First-principles data

| Formula | Symmetry | Theory | Result |
|---|---|---|---|
| Li2Cr2[BO2(OH)]3(BO3) | P1, No. 1 | r2SCAN+U | G 52 GPa; E-modulus 129 GPa |
| Ca2Si | P-62m, No. 189 | r2SCAN+rVV10 | incompressibility 42 GPa |
| LaRh4Al3Si | P4mm | a learned potential, on a structure that the potential relaxed and DFT didn't | MLIP-relaxed volume (no DFT relaxation) 15.74 Å³ per atom; MLIP formation energy (MLIP-relaxed structure, no DFT relaxation) -1.031 eV atom⁻¹; energy relative to competing phases from a machine-learning potential, on a geometry optimized with the potential but not with DFT 49 meV atom⁻¹ |
| MnIrB | Pnma, No. 62 | a learned potential, on a structure that the potential relaxed and DFT didn't | MLIP-relaxed volume (no DFT relaxation) 11.45 Å³ per atom; MLIP formation energy (MLIP-relaxed structure, no DFT relaxation) -0.312 eV atom⁻¹; energy relative to competing phases from a machine-learning potential, on a geometry optimized with the potential but not with DFT 38 meV atom⁻¹ |
| Mg3MnFe4Mo4O16 | Cm | r2SCAN+U | E_f -2.10 eV atom⁻¹ |
| Ba2AgC | R-3m, No. 166 | DFT (r2SCAN) | E_f -0.09 eV atom⁻¹ |
| BeB4C2N2 | Pnma | DFT (r2SCAN) | mass density 2.38 g cm⁻³; formation energy ΔEcp relative to the most competing phases 97 meV atom⁻¹; E_coh per atom 6.53 eV atom⁻¹ |
| Ba2GaO3 | P21, No. 4 | DFT (r2SCAN) | E_f -2.47 eV atom⁻¹ |
| K4AgCuSiF12 | I41md, No. 109 | r2SCAN+U+rVV10 | net magnetic moment μ 0.00 Bohr magnetons per atom |
| MgSn5N4 | R-3m | r2SCAN+rVV10 | net magnetic moment μ 0.00 Bohr magnetons per atom |
| InZr2TiN5 | P21, No. 4 | DFT (r2SCAN) | net magnetic moment μ 0.00 Bohr magnetons per atom |
| Mg2Zn2SiN4 | P-1 | DFT (r2SCAN) | net magnetic moment μ 0.00 Bohr magnetons per atom |
| InVTe3 | P21/m, No. 11 | r2SCAN+rVV10 | calculated electronic band gap 0.43 eV |
| PtTiSF6 | C2221, No. 20 | r2SCAN+U+rVV10 | E_f -2.55 eV atom⁻¹ |
| WTe | P63/m | DFT (r2SCAN) | mass density 8.91 g cm⁻³; E_coh per atom 5.19 eV atom⁻¹; DOS(EF) 0.579 per eV per atom |
| Nb5B2N2 | Cmmm, No. 65 | DFT (r2SCAN) | net magnetic moment μ 0.00 Bohr magnetons per atom |